[CHGNet 0.3.0 (machine-learned potential)] LaLuV2O8 (lanthanum lutetium vanadium oxide) [I-4m2]: second-order elastic constant C44 = 25.65 GPa, Poisson's ratio (Voigt–Reuss–Hill average) = 0.377, polycrystalline longitudinal sound velocity = 5.342 km s⁻¹, isotropic aggregate VS = 2.373 km s⁻¹, Debye temperature derived from elastic moduli = 328.5 K
[PET-OMat-S (machine-learned potential)] CdCN2 [I-42d]: second-order elastic constant C44 = 6.16 GPa, Poisson's ratio (Voigt–Reuss–Hill average) = 0.420, polycrystalline longitudinal sound velocity = 3.984 km s⁻¹, isotropic aggregate VS = 1.476 km s⁻¹, Debye temperature derived from elastic moduli = 192.3 K
[PET-OMat-S (machine-learned potential)] intermetallic ScPt2Al [P63/mmc]: second-order elastic constant C44 = 44.91 GPa, Poisson's ratio (Voigt–Reuss–Hill average) = 0.343, polycrystalline longitudinal sound velocity = 4.366 km s⁻¹, isotropic aggregate VS = 2.132 km s⁻¹, Debye temperature derived from elastic moduli = 275.5 K
[PBEsol] RuCuGaAl [F-43m]: second-order elastic constant C44 = 97.33 GPa, direction-averaged Drude plasma frequency = 6.443 eV, orientation-averaged ρλ product = 8.765 10⁻¹⁶ Ω m², Poisson's ratio (Voigt–Reuss–Hill average) = 0.401
[PET-OMAD-S (machine-learned potential)] VGeBi [I4mm]: second-order elastic constant C44 = 36.92 GPa, Poisson's ratio (Voigt–Reuss–Hill average) = 0.294, polycrystalline longitudinal sound velocity = 3.863 km s⁻¹, isotropic aggregate VS = 2.086 km s⁻¹, Debye temperature derived from elastic moduli = 260.8 K
[PET-OMAD-S (machine-learned potential)] CuAl2BiSe2 [I-4m2]: second-order elastic constant C44 = 30.10 GPa, Poisson's ratio (Voigt–Reuss–Hill average) = 0.336, polycrystalline longitudinal sound velocity = 3.979 km s⁻¹, isotropic aggregate VS = 1.977 km s⁻¹, Debye temperature derived from elastic moduli = 227.6 K
[SevenNet-0 (machine-learned potential)] CsAlC2O6 [R-3]: second-order elastic constant C44 = 11.99 GPa, Poisson's ratio (Voigt–Reuss–Hill average) = 0.260, polycrystalline longitudinal sound velocity = 4.930 km s⁻¹, isotropic aggregate VS = 2.807 km s⁻¹, Debye temperature derived from elastic moduli = 386.9 K
[PET-OMAD-S+D3(BJ) (machine-learned potential)] BeZnTe2 [P3m1]: second-order elastic constant C44 = 27.34 GPa, Poisson's ratio (Voigt–Reuss–Hill average) = 0.271, polycrystalline longitudinal sound velocity = 4.181 km s⁻¹, isotropic aggregate VS = 2.343 km s⁻¹, Debye temperature derived from elastic moduli = 268.8 K
[r²SCAN] intermetallic ScRuNiAl [F-43m]: second-order elastic constant C44 = 88.92 GPa, Poisson's ratio (Voigt–Reuss–Hill average) = 0.270, polycrystalline longitudinal sound velocity = 6.445 km s⁻¹, isotropic aggregate VS = 3.618 km s⁻¹, Debye temperature derived from elastic moduli = 495.9 K
[PET-MAD-S 1.6 (machine-learned potential)] SrLaCu2Sb2 (strontium lanthanum copper antimonide) [P-3m1]: second-order elastic constant C44 = 36.74 GPa, Poisson's ratio (Voigt–Reuss–Hill average) = 0.246, polycrystalline longitudinal sound velocity = 4.019 km s⁻¹, isotropic aggregate VS = 2.332 km s⁻¹, Debye temperature derived from elastic moduli = 262.4 K
[SevenNet-0 (machine-learned potential)] Ga2Al3N3P2 [R3m]: second-order elastic constant C44 = 30.42 GPa, Poisson's ratio (Voigt–Reuss–Hill average) = 0.327, empirically predicted hardness HV = 4.992 GPa, polycrystalline longitudinal sound velocity = 5.837 km s⁻¹, isotropic aggregate VS = 2.960 km s⁻¹, Debye temperature derived from elastic moduli = 407.2 K
[PET-OMat-S (machine-learned potential)] Y2ScAlO6 (yttrium scandium aluminum oxide) [R-3]: second-order elastic constant C44 = 63.16 GPa, Poisson's ratio (Voigt–Reuss–Hill average) = 0.267, polycrystalline longitudinal sound velocity = 7.088 km s⁻¹, isotropic aggregate VS = 3.998 km s⁻¹, Debye temperature derived from elastic moduli = 584.0 K
[PET-OMat-S (machine-learned potential)] K2PbSnAs2 (potassium lead tin arsenide) [P3m1]: second-order elastic constant C44 = 11.57 GPa, Poisson's ratio (Voigt–Reuss–Hill average) = 0.260, polycrystalline longitudinal sound velocity = 2.840 km s⁻¹, isotropic aggregate VS = 1.617 km s⁻¹, Debye temperature derived from elastic moduli = 165.5 K
[PBEsol] CaRh3InGe (calcium rhodium indium germanide) [P-6m2]: second-order elastic constant C44 = 68.39 GPa, direction-averaged Drude plasma frequency = 5.216 eV, intraband plasma frequency ωp (E ∥ ab) = 2.816 eV, Drude ħω_p (c-axis component) = 8.109 eV, orientation-averaged ρλ product = 11.75 10⁻¹⁶ Ω m², ρλ figure of merit for basal-plane transport = 29.81 10⁻¹⁶ Ω m²
[PET-OMAD-S (machine-learned potential)] intermetallic RuRhPt2 [P4/mmm]: second-order elastic constant C44 = 178.3 GPa, Poisson's ratio (Voigt–Reuss–Hill average) = 0.284, polycrystalline longitudinal sound velocity = 5.285 km s⁻¹, isotropic aggregate VS = 2.903 km s⁻¹, Debye temperature derived from elastic moduli = 398.4 K
[PBEsol] Hg2CdZnTe4 [I-4]: second-order elastic constant C44 = 22.35 GPa, Poisson's ratio (Voigt–Reuss–Hill average) = 0.337, polycrystalline longitudinal sound velocity = 3.057 km s⁻¹, isotropic aggregate VS = 1.516 km s⁻¹, Debye temperature derived from elastic moduli = 158.6 K
[PET-OMat-S (machine-learned potential)] AlNiP [P4/nmm]: second-order elastic constant C44 = 40.30 GPa, Poisson's ratio (Voigt–Reuss–Hill average) = 0.351, polycrystalline longitudinal sound velocity = 5.909 km s⁻¹, isotropic aggregate VS = 2.831 km s⁻¹, Debye temperature derived from elastic moduli = 400.7 K
[HSE06] LiRh2Mg [Fm-3m]: second-order elastic constant C44 = 59.76 GPa, Poisson's ratio (Voigt–Reuss–Hill average) = 0.311
[SevenNet-0 (machine-learned potential)] intermetallic Mn2PtPd [P4/mmm] (remark: not the ground state): second-order elastic constant C44 = 74.25 GPa, Poisson's ratio (Voigt–Reuss–Hill average) = 0.408, polycrystalline longitudinal sound velocity = 4.240 km s⁻¹, isotropic aggregate VS = 1.670 km s⁻¹, Debye temperature derived from elastic moduli = 227.4 K
[PBEsol] Ta5VN6 [P-6]: second-order elastic constant C44 = 194.2 GPa, Poisson's ratio (Voigt–Reuss–Hill average) = 0.251, polycrystalline longitudinal sound velocity = 6.568 km s⁻¹, isotropic aggregate VS = 3.787 km s⁻¹, Debye temperature derived from elastic moduli = 565.0 K
[LDA] ordered RbAgSe0.5Te0.5 [P-6m2]: second-order elastic constant C44 = 14.73 GPa, Poisson's ratio (Voigt–Reuss–Hill average) = 0.277, polycrystalline longitudinal sound velocity = 3.217 km s⁻¹, isotropic aggregate VS = 1.787 km s⁻¹, Debye temperature derived from elastic moduli = 192.1 K
[PET-OMAD-S (machine-learned potential)] intermetallic Zr2HfIn3 [P4/mmm]: second-order elastic constant C44 = 81.36 GPa, Poisson's ratio (Voigt–Reuss–Hill average) = 0.294, polycrystalline longitudinal sound velocity = 4.175 km s⁻¹, isotropic aggregate VS = 2.253 km s⁻¹, Debye temperature derived from elastic moduli = 271.2 K
[PBEsol] chalcopyrite CdGeP2 [I-42d]: second-order elastic constant C44 = 49.50 GPa, Poisson's ratio (Voigt–Reuss–Hill average) = 0.284, polycrystalline longitudinal sound velocity = 5.151 km s⁻¹, isotropic aggregate VS = 2.827 km s⁻¹, Debye temperature derived from elastic moduli = 334.0 K [experiment: Debye temperature 340 K (chalcopyrite, calorimetric, 0 K value, low-temperature specific heat)]
[HSE06] Co2MoSi3 (cobalt molybdenum silicide) [P-4m2]: second-order elastic constant C44 = 104.6 GPa, Poisson's ratio (Voigt–Reuss–Hill average) = 0.277, polycrystalline longitudinal sound velocity = 7.685 km s⁻¹, isotropic aggregate VS = 4.271 km s⁻¹, Debye temperature derived from elastic moduli = 599.9 K
[PET-OMat-S (machine-learned potential)] MgTi2Mo [P4/mmm]: second-order elastic constant C44 = 35.73 GPa, Poisson's ratio (Voigt–Reuss–Hill average) = 0.314, polycrystalline longitudinal sound velocity = 5.177 km s⁻¹, isotropic aggregate VS = 2.697 km s⁻¹, Debye temperature derived from elastic moduli = 343.1 K
[MACE-MPA-0 (machine-learned potential)] LiTiNO [P-6m2]: second-order elastic constant C44 = 111.8 GPa, Poisson's ratio (Voigt–Reuss–Hill average) = 0.360
[PET-OMAD-S (machine-learned potential)] intermetallic VAl5 [P6322]: second-order elastic constant C44 = 91.92 GPa, Poisson's ratio (Voigt–Reuss–Hill average) = 0.228, polycrystalline longitudinal sound velocity = 8.093 km s⁻¹, isotropic aggregate VS = 4.802 km s⁻¹, Debye temperature derived from elastic moduli = 642.4 K
[Stillinger-Weber (force field)] CdZn4S5 [R3m]: second-order elastic constant C44 = 25.03 GPa, Poisson's ratio (Voigt–Reuss–Hill average) = 0.336, polycrystalline longitudinal sound velocity = 5.262 km s⁻¹, isotropic aggregate VS = 2.616 km s⁻¹, Debye temperature derived from elastic moduli = 318.1 K
[MACE-MPA-0 (machine-learned potential)] CuPt4 [I4/m]: second-order elastic constant C44 = 83.97 GPa, Poisson's ratio (Voigt–Reuss–Hill average) = 0.372, polycrystalline longitudinal sound velocity = 4.079 km s⁻¹, isotropic aggregate VS = 1.841 km s⁻¹, Debye temperature derived from elastic moduli = 250.9 K
[SevenNet-0 (machine-learned potential)] LiAgMoO4 (lithium silver molybdenum oxide) [I-4]: second-order elastic constant C44 = 10.88 GPa, Poisson's ratio (Voigt–Reuss–Hill average) = 0.382, polycrystalline longitudinal sound velocity = 3.377 km s⁻¹, isotropic aggregate VS = 1.478 km s⁻¹, Debye temperature derived from elastic moduli = 194.7 K
[SevenNet-l3i5 (machine-learned potential)] intermetallic BaCdPt2Al [I-4m2]: second-order elastic constant C44 = 19.96 GPa, Poisson's ratio (Voigt–Reuss–Hill average) = 0.395, polycrystalline longitudinal sound velocity = 3.197 km s⁻¹, isotropic aggregate VS = 1.333 km s⁻¹, Debye temperature derived from elastic moduli = 157.9 K
[PET-MAD-S 1.6 (machine-learned potential)] ordered K2Se0.5Te0.5 [P4/mmm]: second-order elastic constant C44 = 6.92 GPa, Poisson's ratio (Voigt–Reuss–Hill average) = 0.288, polycrystalline longitudinal sound velocity = 3.252 km s⁻¹, isotropic aggregate VS = 1.774 km s⁻¹, Debye temperature derived from elastic moduli = 170.6 K